{"compound": "NiSi2", "space_group": "Fm-3m, #225", "system": "Fe_Ni, 1-in-8 replacement", "method": "DFT-r2SCAN", "remark": "doubtful: it includes the strain energy of another functional's geometry", "energy of substitution [eV]": -0.42}
{"compound": "NbTa3S8", "system": "Se_S (next to 1 Nb and 2 Ta) in a sheet, 1-in-24 replacement", "method": "DFT-r2SCAN", "energy of substitution [eV]": 0.41}
{"compound": "Ag", "space_group": "Fm-3m", "system": "Au substituting for Ag, 1 in 27", "method": "DFT-r2SCAN", "energy of substitution [eV]": -0.25}
{"compound": "ZnS", "space_group": "Cm, #8", "system": "P_S (site 4 of 5), 1-in-15 replacement", "method": "DFT-PBE", "energy of substitution [eV]": 2.31}
{"compound": "BiSbSeTe2", "system": "Sn substituting for Sb in a sheet, 1 in 4", "method": "DFT-PBE", "remark": "doubtful: it includes the strain energy of another functional's geometry", "energy of substitution [eV]": 0.10}
{"compound": "MoAl5", "space_group": "P6322", "system": "Zn substituting for Al (site 1 of 3), 1 in 30", "method": "DFT-PBEsol", "energy of substitution [eV]": 0.31}
{"compound": "CdTe", "space_group": "P3m1, #156", "system": "As_Te, 1-in-18 replacement", "method": "PBE+D3(BJ)", "remark": "doubtful: it includes the strain energy of another functional's geometry", "energy of substitution [eV]": 1.62}
{"compound": "HfNb3C4", "space_group": "R-3m", "system": "Zr substituting for Hf, 1 in 4", "method": "DFT-PBE", "energy of substitution [eV]": 0.19}
{"compound": "MoWS4", "space_group": "R3m, #160", "system": "substitutional vanadium impurity at the Mo site, 1-in-4 replacement", "method": "PBE+D3(BJ)", "energy of substitution [eV]": 0.03}
{"compound": "GeSi2", "space_group": "P-3m1, #164", "system": "As_Si (next to 1 Ge and 3 Si), -1.2% equibiaxial strain in (0001) ∥ cubic {111}, replacing 1 in every 36", "method": "r²SCAN+rVV10", "energy of substitution [eV]": 0.52}
{"compound": "Ta2TiC3", "space_group": "P-3m1", "system": "Ge substituting for C (next to 6 Ta), 1 in 12", "method": "MACE-MPA-0 (machine-learned potential)", "energy of substitution [eV]": 4.08}
{"compound": "NbSiC2", "space_group": "P6_3mc, #186", "system": "Al_Si, 1-in-8 replacement", "method": "DFT-PBE", "remark": "doubtful: it includes the strain energy of another functional's geometry", "energy of substitution [eV]": -0.24}
{"compound": "Al2Mo3TiC2", "space_group": "P3m1, #156", "system": "N_C (next to 3 Mo and 3 Ti), 1-in-8 replacement", "method": "DFT-PBE", "remark": "doubtful: it includes the strain energy of another functional's geometry", "energy of substitution [eV]": -1.26}
{"compound": "V2N3", "space_group": "P-3m1, #164", "system": "Ni_V, 1-in-14 replacement", "method": "MACE-MPA-0 (machine-learned potential)", "energy of substitution [eV]": 2.71}
{"compound": "TaMoS2Se2", "space_group": "P3m1", "system": "Te substituting for Se (next to 3 Mo), 1 in 8", "method": "PET-OMat-S (machine-learned potential)", "remark": "doubtful: it includes the strain energy of another functional's geometry", "energy of substitution [eV]": 0.59}
{"compound": "Ca3BN3", "space_group": "P4/mmm", "system": "Si substituting for N (next to 1 B), 1 in 12", "method": "DFT (LDA)", "energy of substitution [eV]": 5.14}
{"compound": "NbScSi4", "space_group": "I4/mmm, #139", "system": "W_Nb, 1-in-4 replacement", "method": "PET-OMAD-S (machine-learned potential)", "energy of substitution [eV]": 1.46}
{"compound": "Sn4CuAg11", "space_group": "Fmm2, #42", "system": "As_Sn (site 1 of 2), 1-in-8 replacement", "method": "MACE-MPA-0 (machine-learned potential)", "energy of substitution [eV]": 0.35}
{"compound": "Ir4SiGe3", "space_group": "R3, #146", "system": "Al_Si, 1-in-4 replacement", "method": "DFT-PBEsol", "energy of substitution [eV]": -0.48}
{"compound": "Zn5MgO6", "space_group": "Cm, #8", "system": "In_Zn (site 1 of 5), 1-in-15 replacement", "method": "DFT-PBEsol", "energy of substitution [eV]": 0.78}
{"compound": "TaWC", "space_group": "P3m1", "system": "Si substituting for C, 1 in 9", "method": "DFT-PBE", "remark": "doubtful: it includes the strain energy of another functional's geometry", "energy of substitution [eV]": 3.42}
{"compound": "TiZrN2", "space_group": "R-3m, #166", "system": "Nb_Ti, 1-in-7 replacement", "method": "PET-MAD-S 1.6 (machine-learned potential)", "energy of substitution [eV]": 1.51}
{"compound": "Ti3VSi4", "space_group": "Pmmm, #47", "system": "Hf_Ti (site 3 of 3), 1-in-12 replacement", "method": "DFT-PBEsol", "energy of substitution [eV]": 0.39}
{"compound": "MnCl2", "space_group": "C2/m", "system": "O substituting for Cl, 1 in 24", "method": "rVV10", "energy of substitution [eV]": -0.11}
{"compound": "AlRh3", "space_group": "P6_3/mmc, #194", "system": "Ga_Al, 1-in-6 replacement", "method": "WC", "remark": "doubtful: it includes the strain energy of another functional's geometry", "energy of substitution [eV]": 0.74}
{"compound": "NbTiBa2O6", "space_group": "P4/mmm, #123", "system": "Mg_Ti, 1-in-4 replacement", "method": "DFT-PBE", "energy of substitution [eV]": 0.54}
{"compound": "SnSi3C2Ge2", "space_group": "P3m1, #156", "system": "Ga_Sn, 1-in-4 replacement", "method": "PET-MAD-S 1.6 (machine-learned potential)", "energy of substitution [eV]": -0.73}
{"compound": "Al4CuPt3", "space_group": "R3, #146", "system": "Cd_Cu, 1-in-4 replacement", "method": "DFT-r2SCAN", "energy of substitution [eV]": 1.35}
{"compound": "Mo2SSe3", "space_group": "P3m1, #156", "system": "As_Se (site 2 of 3), 1-in-12 replacement", "method": "MACE-MPA-0 (machine-learned potential)", "remark": "doubtful: it includes the strain energy of another functional's geometry", "energy of substitution [eV]": 1.50}
{"compound": "W4SSe7", "space_group": "Pm, #6", "system": "I_Se (site 2 of 7), 1-in-14 replacement", "method": "r²SCAN+D3(BJ)", "energy of substitution [eV]": 2.04}
{"compound": "Mo4SeTe7", "space_group": "P3m1", "system": "I substituting for Te (site 3 of 7), 1 in 21", "method": "PET-OMat-S (machine-learned potential)", "remark": "doubtful: it includes the strain energy of another functional's geometry", "energy of substitution [eV]": 0.70}
{"compound": "C15 Mo2Zr", "system": "Ta_Zr, 1-in-8 replacement", "method": "DFT-PBEsol", "energy of substitution [eV]": 0.55}